Calculated properties

compound  space group  system  theory  remark  calculated band gap with SOC (negative for band overlap) [eV]
orthorhombic ordered ZnSiAs₁.₅P₀.₅  #42  temperature: 300, doping: 18  r2SCAN's bands with HSE06's correction to the gap (with spin-orbit coupling)  -  0.90
chalcopyrite zinc tin phosphide  -  temperature: 300, doping: 18  r2SCAN's bands with HSE06's correction to the gap (with spin-orbit coupling)  -  1.71
monoclinic SnSeS  #11  temperature: 600, doping: 20  r2SCAN's bands with HSE06's correction to the gap (with spin-orbit coupling)  -  1.42
hexagonal KSe (dipotassium diselenide)  #194  temperature: 600, doping: 21  r²SCAN  -  1.16
hexagonal calcium gold arsenide (CaAuAs)  #194  temperature: 300, doping: 20  r²SCAN  -  -0.30
cubic lithium thallium titanium selenide (Li₃TlTiSe₄)  #215  temperature: 600, doping: 21  r2SCAN's bands with HSE06's correction to the gap (with spin-orbit coupling)  -  3.00
cubic Li-Tb-Tl compound Li₂TbTl  #225  temperature: 300, doping: 20  r²SCAN  4f levels left out  -0.29
rhombohedral potassium copper arsenide (K₃Cu₃As₂)  #166  temperature: 600, doping: 20  r2SCAN's bands with HSE06's correction to the gap (with spin-orbit coupling)  -  2.02
trigonal ScSeCl  #156  temperature: 600, doping: 21  r2SCAN's bands with HSE06's correction to the gap (with spin-orbit coupling)  -  2.90
tetragonal NdZnAsO  #129  -  r2SCAN's bands with HSE06's correction to the gap (with spin-orbit coupling)  4f levels left out  1.39
cubic rubidium lithium titanium selenide (RbLi₃TiSe₄)  #215  temperature: 600, doping: 21  r2SCAN's bands with HSE06's correction to the gap (with spin-orbit coupling)  -  3.34
trigonal CaGaTeBr₃  #156  temperature: 300, doping: 19  r2SCAN's bands with HSE06's correction to the gap (with spin-orbit coupling)  -  2.44